Task: estimate the HSE06 on r2SCAN+rVV10 geometries result for Hf0.5Zr0.5O2:Ca (Pca2₁, 3.12% cation-site substitution, 1.56% of O sites vacant for charge balance) ((111) film, -3% biaxial strain, Zr16Hf15CaO63 SQS cell, homogeneous polarization switching via the tetragonal phase) (remark: not checked against measurements).
Answer: transition-state energy for polarization switching, relative to the initial polar state 27.5 meV per formula unit

Q: What does r2SCAN+rVV10 give for the etch step (*Si)3SiBr + Br(g) → (*Si)2SiBr2 + *Si• (Br• breaking the Si-Si back bond) on Si(111), with one H on each top Si atom (1.15 nm² cell) (remark: not checked against measurements; without the halogen atom's spin-orbit coupling)?
A: The initial-state adsorption energy E_ads (negative values indicate binding) is -0.47 eV.

Task: estimate the RPBE//rev-vdW-DF2 result for SiH2F* → SiHF* + H* on Mo(110).
Answer: ETS − EIS, with the adsorbed reactant as initial state 0.14 eV

Q: What does HSE06 on r2SCAN geometries give for an In atom (neighbours O at 2.06, 2.12 and 2.12 Å; nearest metal In at 3.26 Å; 3.37 Å from the defect) with the most spin in its sphere at an O vacancy holding one H (charge 0; as H on metal; the missing O was bonded to 2 In and 1 Ga; nearest metals Ga at 1.9 Å, In at 2.2 Å, In at 2.3 Å, In at 3.4 Å and In at 3.5 Å) in amorphous In-Ga mixed oxide with a molar In-to-Ga ratio of 2:1 (remark: not checked against measurements; a learned potential made the glass; this method's Ga and In couplings were 30 to 70% too small in two measured radicals; the isotropic part lacks core polarization; this form is never the stable one in HSE06)?
A: The ¹¹⁵In isotropic hyperfine coupling constant is 5544 MHz, the principal ¹¹⁵In hyperfine coupling constant of least magnitude is 5441 MHz, the middle eigenvalue of the In-115 hyperfine matrix (ordered by magnitude) is 5447 MHz and the principal ¹¹⁵In hyperfine coupling constant of greatest magnitude is 5745 MHz.

Q: What does transition-state theory on rev-vdW-DF2//r2SCAN+rVV10 give for the reaction SiH4(g) + Cl* → H* + SiH3Cl(g) (exchange with a surface group; the two bonds swap partners) at a surface Ge atom next to Si on Cl-terminated Si(001)-(2×1) (surface cell area 2.36 nm²) (remark: not checked against measurements; other bonds change too)?
A: The log rate (base 10, s⁻¹ per free site) with the gas at 1 Torr as the initial state, at 400 °C is -6.2, the log rate (base 10, s⁻¹ per free site) with the gas at 1 Torr as the initial state, at 600 °C is -4.0, the log rate (base 10, s⁻¹ per free site) with the gas at 1 Torr as the initial state, at 800 °C is -2.7 and the log rate (base 10, s⁻¹ per free site) with the gas at 1 Torr as the initial state, at 1000 °C is -1.7.

Task: estimate the HSE06 on r2SCAN geometries result for a Zn atom (bonded to 5 O; 2.55 Å from the defect) at interstitial H (charge +1; as a hydroxyl; nearest metals Ga at 2.4 Å, Zn at 2.5 Å, Ga at 3.1 Å, In at 3.2 Å and Zn at 3.7 Å) in amorphous indium gallium zinc oxide with an atomic ratio of In:Ga:Zn = 3:2:1 (remark: such values missed their lab check; a learned potential made the glass).
Answer: zinc-67 quadrupolar coupling C_Q 19.2 MHz

Task: estimate the r2SCAN+rVV10//rev-vdW-DF2 result for fluorine adatom layer on the NiAl(110) surface exposing both aluminum and nickel (0.94 nm² surface supercell) (remark: not checked against measurements; the surface itself rearranges; lies above a mixture of thinner and denser layers in rev-vdW-DF2; may be far too high, as forms that rebuild the surface were set aside).
Answer: mean formation energy per adsorbate at 14.9 per nm², against F2(g) -3.98 eV

Task: estimate the DFT-r2SCAN result for Si_Sc substitutional defect at the coincidence-site interface of Al3Sc(111) and Ta-terminated WC-structured TaN(0001) (solute substitution for Sc at a distance of 3.6 Å from the interface plane, one solute per 0.87 nm², 1:4 surface-cell coincidence, 0° rotation, strain on TaN -1.6% and -1.6%) (remark: not checked against measurements; an idealized interface, with no sites tried inside the TaN).
Answer: segregation energy E_seg (zero: solute substituting in bulk Al3Sc, negative: bound) -0.14 eV

Task: estimate the PBEsol on rescaled r2SCAN geometries result for a freestanding NW (wire axis ∥ [0001], D = 0.79 nm) of palladium silicide (P-62m) (longitudinal transport at 300 K, one 12-atom Pd8Si4 unit per period) (remark: not checked against measurements; very sensitive to the Fermi level).
Answer: Sharvin conductance at a Fermi-level offset of -0.2 eV 1.73 G₀, Sharvin conductance at a Fermi-level offset of -0.1 eV 3.14 G₀, Sharvin conductance at a Fermi-level offset of +0.1 eV 1.36 G₀ and Sharvin conductance at a Fermi-level offset of +0.2 eV 1.02 G₀

Q: What does transition-state theory on r2SCAN+rVV10 give for the reaction O-[C4H12NSi]* + MoCl5 → O-MoCl4* + [C4H12NSi]Cl at a full inhibitor layer of bis(dimethylamino)dimethylsilane (bound by SiMe2(NMe2)2 + H* → SiC4H12N* + C2H7N; 1.7 per nm²) on amorphous HfO2 with 6.7 OH/nm² (10 Pa gas pressure, 1.19 nm² cell) (remark: not checked against measurements; an unconfirmed saddle; one patch of a glass that a learned potential made; other bonds change too; with estimated vibrations)?
A: The log₁₀ of the net reaction rate per surface site (s⁻¹) at 250 °C, side reactions ignored is -0.9, the log₁₀ of the net reaction rate per surface site (s⁻¹) at 400 °C, side reactions ignored is -1.0 and the log₁₀ of the net reaction rate per surface site (s⁻¹) at 550 °C, side reactions ignored is -1.1.

Q: What does LC-ωPBE-D3(BJ)/SMD//B3LYP-D4 give for the aqueous oxidation of the Si-C bond of Si(OSiH3)3-CH3 (a cluster model of a low-k organosilicate) by peracetic acid (reactants plus 3 explicit H2O, etchant conc. 1 M, multistep oxidative route) (remark: this method missed its lab check)?
A: The relative Gibbs energy of the pre-reactive complex (25 °C, separated reactants as zero) is 24.8 kJ/mol, the G_rel of the intermediate (adduct, 25 °C, separated reactants as reference) is 95.3 kJ/mol, the Gibbs energy of the second transition state relative to the separated reactants (C-O forms, Si-C breaks, O-O breaks and H transfer, 25 °C) is 192.0 kJ/mol and the Gibbs free energy of the product complex relative to the separated reactants at 25 °C is -311.4 kJ/mol.

Task: estimate the DFT-r2SCAN result for migration of the H interstitial in rhodium silicide (Pnma) (top of the minimum-energy path for diffusion along [010], 1 Rh and 2 Si in the coordination shell of H).
Answer: H Bader charge -0.10 e and Bader atomic volume of hydrogen 3.0 Å^3

Task: estimate the ωB97M-V//ωB97X-D3(BJ) result for gaseous GeH3(NH2) (name: aminogermane) (remark: not checked against measurements).
Answer: IE_v 9.79 eV and adiabatic IE 9.06 eV

Task: estimate the RPBE result for a cluster of 5 gold atoms on the ruthenium (0001) surface with a quarter monolayer of oxygen ordered (2×2) in hcp hollow sites (not reacted with the substrate) (remark: the same calculation in r2SCAN+rVV10 missed its lab check; a larger cell may hold a lower, longer shape).
Answer: energy of the heaped or upright form less the flat-lying form -0.14 eV

Q: What does DFT-r2SCAN give for an In atom (neighbours O at 2.03, 2.24, 2.25 and 2.28 Å; H at 1.74 Å; nearest metal Zn at 2.99 Å; 1.74 Å from the defect) at interstitial H (charge -1; as H on metal; nearest metals In at 1.7 Å, Zn at 2.4 Å, Zn at 2.4 Å, Zn at 2.5 Å and In at 2.8 Å) in amorphous indium gallium zinc oxide with an atomic ratio of In:Ga:Zn = 3:1:2 (remark: such values missed their lab check, which had only other elements; a learned potential made the glass; usually not the lowest form at this charge)?
A: The C_Q (e²qQ/h) of ¹¹⁵In is -418 MHz and the η (EFG) is 0.36.

Q: What does HSE06 on r2SCAN geometries give for an O atom (bonded to 1 In, 1 Ga and 1 Zn; 2.69 Å from the defect) at interstitial H (charge +1; as a hydroxyl; nearest metals Ga at 2.6 Å, In at 2.6 Å, Zn at 2.6 Å, Zn at 2.9 Å and Ga at 3.2 Å) in amorphous InGaZnO4 (remark: such values missed their lab check; a learned potential made the glass; includes a lasting rearrangement of the glass; the sign means little, as η is near 1)?
A: The ¹⁷O QCC (C_Q) is 4.78 MHz.

Task: estimate the HSE06 + Boltzmann transport with a constant mean free path result for Al6Re (Cmcm) (geometry optimized at the r²SCAN level, axis convention b < a < c) (remark: not checked against measurements).
Answer: Δρ⊥/ρ0 (orbital, averaged over three axes, Bλ = 100 T·nm) 0.82 %, Δρ⊥/ρ0 (orbital, averaged over three axes, Bλ = 1000 T·nm) 23 %, longitudinal orbital magnetoresistance Δρ/ρ at Bℓ = 100 T nm, averaged over three axes 0.37 % and longitudinal orbital magnetoresistance Δρ/ρ at Bℓ = 1000 T nm, averaged over three axes 12 %

Q: What does RPBE on r2SCAN+rVV10 geometries give for Re adatom on free-standing single-layer 1H-MoS2 with a 21.8° tilt boundary of 5- and 7-fold rings containing Mo-Mo bonds (remark: the same calculation in r2SCAN+rVV10 missed its lab check)?
A: The energy change from an adatom on the pristine sheet to the most stable site is -4.11 eV.

Task: estimate the DFT (LDA) result for Al0.67Sc0.33N (wurtzite), Ge content 6.25% of cation sites, compensating cation vacancies 2.08% of cation sites (fully relaxed, single Al28Sc16Ge3N48 SQS).
Answer: longitudinal bulk acoustic wave velocity along the c axis, open circuit 8.25 km/s

Q: What does RPBE//rev-vdW-DF2 give for the reaction Al(CH3CH(CH2)CH3)2(CH3)* → Al(CH3CH(CH2)CH3)(CH3)* + CH3CH(CH2)CH3* on Al-terminated Al3Ti(110) (remark: the reactant is unbound in this method, so this means little)?
A: The ETS − EIS, with the adsorbed reactant as initial state is 0.35 eV.

Task: estimate the r2SCAN+rVV10 result for one CH4 molecule in amorphous SiBCN containing 8 atomic percent hydrogen (modeled as Si28B24N54C8H10) (at the bottleneck of one cell, ring of 8 Si, 3 B and 11 N atoms, centered 1.61 Å from the nearest atom of the unperturbed glass, shortest contact H–H 1.89 Å) (remark: not checked against measurements; the glass is a bond-switching model; for the intact gas, which may also react with the glass).
Answer: permeation barrier (highest point on the lowest-barrier path through the glass, relative to the free gas) 1.95 eV and ZPVE contribution to the permeation energy barrier 0.15 eV

Task: estimate the one-shot HSE06 on r2SCAN+rVV10 orbitals and geometries result for a free-standing (0001)-cut membrane of corundum-structured Ga2O3 (R-3c) comprising 6 cationic layers (indexed with a = 5.0 Å, b = 5.0 Å, c = 13.4 Å, coverage of 2 H2O per 22 Å² on each surface) (remark: not checked against measurements).
Answer: energy relative to the bulk β (C2/m) phase and free H2O at 0 K -13.3 meV per cation and energy of the crystal that it was cut from relative to the bulk β (C2/m) phase 72.4 meV per cation

Q: What does r2SCAN+rVV10 give for a free-standing (110) film of 6 cation layers cut from α-PbO2-type (Pbcn) TiO2 (indexed on a 4.5 × 5.5 × 4.9 Å cell, bare) (remark: not checked against measurements; the k-mesh can miss a band edge)?
A: The mean ionization potential (IP) of the top and bottom surfaces is 7.50 eV, the electron affinity χ (two-surface average) is 4.46 eV and the calculated band gap (counting any surface states) is 3.05 eV.

Task: estimate the ωB97M-V//ωB97X-D3(BJ) result for the gas-phase dissociative ionization e⁻ + NsBu2 → CH3CH2CH(CH3)NC(CH3)CH2CH3 + H⁺ + 2 e⁻ (parent molecule: di-sec-butylaminyl radical) (remark: not checked against measurements).
Answer: reaction threshold energy from thermochemistry at 0 K 14.66 eV